Calculated properties

PBE+D3(BJ) gives a 2D form of rhombohedral Bi2Se3 (layer count 3) a cleaving energy of 0.41 J/m^2.

PBE+D3(BJ) predicts that a sheet of BiSbSTe2 [R3m] (2 layers) has a cleaving energy of 0.55 J/m^2.